Calculated properties

IrBa6P in P-31m by r2SCAN+rVV10 → magnetic moment 0.09 μB per atom
half-Heusler BiIrHf in F-43m by r2SCAN meta-GGA → permittivity at 633 nm (ε1) 21, permittivity at 633 nm (ε2) 8.0
Al3Zr4Hf2N3 in C2/c by r2SCAN meta-GGA → states at Fermi level with spin-orbit coupling 0.35 per eV per atom, cohesive energy with spin-orbit coupling 6.16 eV/atom
löllingite (FeAs2) by HSE06 hybrid DFT → theoretical band gap 1.31 eV; vs experimental value: band gap = 0.22 eV (298 K)
SrPd2Au4 in I4/mmm by r2SCAN meta-GGA → bulk modulus 116 GPa
YCuGa in Pnma by r2SCAN meta-GGA → electrons per atom (filled shells, Ga 4p) 2.7, band centre from the Fermi level (filled shells, Ga 4p) -2.08 eV
Sc4HfAl2 in R-3m by r2SCAN meta-GGA → resistivity times mean free path along worst axis 42.4 ×10⁻¹⁶ Ω m²
In2Y3La in Pmc2_1 by r2SCAN meta-GGA → states at the Fermi level per eV per atom of its element (La 5d) 0.95, states at the Fermi level per eV per atom of its element (La 4f) 0.12, states at the Fermi level per eV per atom of its element (Y 4d) 0.90, states at the Fermi level per eV per atom of its element (In 5s) 0.014, states at the Fermi level per eV per atom of its element (In 5p) 0.24
RhCo2La6 in P-31m by r2SCAN+rVV10 → mean Bader charge (La) 0.79 e, mean Bader charge (Co) -1.50 e, mean Bader charge (Rh) -1.71 e
Ga5CoV in P4/mmm by r2SCAN meta-GGA → electrons per atom (filled shells, V 3d) 4.0, band centre from the Fermi level (filled shells, V 3d) -1.79 eV, electrons per atom (filled shells, Co 3d) 8.1, band centre from the Fermi level (filled shells, Co 3d) -1.93 eV, electrons per atom (filled shells, Ga 4s) 1.0, band centre from the Fermi level (filled shells, Ga 4s) -7.18 eV
ZrMgP in P4/nmm by r2SCAN meta-GGA → mean Bader basin volume (Mg) 6.7 Å³, mean Bader basin volume (Zr) 18.3 Å³, mean Bader basin volume (P) 32.3 Å³
AuBrF2 in C2/m by r2SCAN+SOC → valence spin splitting 0.00 meV, valence spin splitting coefficient α 0.00 eV Å, conduction spin splitting 0.00 meV, conduction spin splitting coefficient α 0.00 eV Å
CrZnMg14O16 in Pmmm by r2SCAN+U → electrons per atom (filled shells, Zn 3d) 9.9, band centre from the valence band top (filled shells, Zn 3d) -8.02 eV, electrons per atom (filled shells, Cr 3d) 4.5, band centre from the valence band top (filled shells, Cr 3d) -2.94 eV, electrons per atom (filled shells, O 2p) 5.5, band centre from the valence band top (filled shells, O 2p) -5.95 eV
GaIn2BiS6 in C2/c by r2SCAN+rVV10 → field gradient Vzz (Bi) 11.1 ×10²¹ V/m², field gradient's asymmetry (Bi) 0.69, quadrupole coupling size (Bi) 113 MHz, highest NQR line (Bi) 18.1 MHz, field gradient Vzz (In) -11.0 ×10²¹ V/m², field gradient's asymmetry (In) 0.56
Ti6PdSe2 in P-62m by r2SCAN meta-GGA → plasma frequency 2.72 eV, rms Fermi velocity 3.13 ×10⁵ m/s, resistivity times mean free path 21.8 ×10⁻¹⁶ Ω m², lowest plasma frequency 1.44 eV, highest plasma frequency 4.25 eV, resistivity times mean free path along best axis 9.31 ×10⁻¹⁶ Ω m²
C36 Laves phase Co2Ti by r2SCAN meta-GGA → magnetic moment 0.67 μB per atom
SrPtAl4 in Cmcm by r2SCAN meta-GGA → resistivity times mean free path along worst axis 34.6 ×10⁻¹⁶ Ω m²
In2WTi5 in I4/mmm by r2SCAN meta-GGA → bulk modulus 128 GPa
CsTl3Po2 in Immm by r2SCAN+rVV10 → mean Bader basin volume (Cs) 39.4 Å³, mean Bader basin volume (Tl) 35.7 Å³, mean Bader basin volume (Po) 49.1 Å³
CeNpO2Te in I4mm by r2SCAN meta-GGA → energy above hull 1 meV/atom, cohesive energy 6.33 eV/atom, density 8.40 g/cm³, formation energy with spin-orbit coupling -3.057 eV/atom
Cr2CuBa2F14 in C2/c by HSE06 hybrid DFT → sizes of the largest moments within atomic spheres (Cr) 1.62 μB, sizes of the largest moments within atomic spheres (Cu) 0.81 μB
CuPS3 in C2/m by r2SCAN+rVV10 → states at the Fermi level 0.34 per eV per atom
Li3Ce3PuS8 in R-3m by r2SCAN meta-GGA → sizes of spin moments (with spin-orbit coupling, Ce) 0.85 μB, sizes of spin moments (with spin-orbit coupling, Pu) 4.11 μB, net spin moment (with spin-orbit coupling) 6.82 μB per formula unit
NbO2Cl in Pnma by r2SCAN meta-GGA → r2SCAN gap without the coupling 2.62 eV